Q: What does DFT-PBEsol give for the band of the scissor of NH2 bonded to Si (2 modes per cell) at the reacting site after the step N-H* + SiMe3(NMe2) → N-SiMe3* + HNMe2 on (2×1)-reconstructed Si(100) surface with each dimer capped by one NH2 and one H and all NH2 on the same side of the row (1.2 nm² cell) (remark: not checked against measurements; the product may have lower forms; rough, from few k-points)?
A: The infrared intensity (per cell, summed over both in-plane directions) is 19 km/mol.

Q: What does rev-vdW-DF2 give for the band of the bend of CH bonded to two C (the 5th highest in wavenumber of 6 such; one mode per cell) at the reacting site after the step O-H* + SiPh(OMe)3 → O-SiPh(OMe)2* + MeOH on amorphous SiO2 surface model (OH coverage = 4.1 nm⁻²) (1.5 nm² cell) (remark: not checked against measurements; one small patch, and a learned potential made the glass; the product may have lower forms)?
A: The infrared intensity (per cell, field normal to the surface) is 0.0 km/mol.

Q: What does rev-vdW-DF2 give for the band of the antisymmetric Si-N stretch of NH bonded to two Si (mixed with the bend of NH bonded to two Si; one mode per cell) at the reacting site after the step N-H* + MoCl5 → N-MoCl4* + HCl on (0001) surface of β-Si3N4 bearing 6.0 NH2 and 6.0 NH per square nanometer (1.5 nm² cell) (remark: not checked against measurements; the product may have lower forms; less sure, as it couples to atoms that were held)?
A: The infrared intensity (per cell, field normal to the surface) is 0.3 km/mol.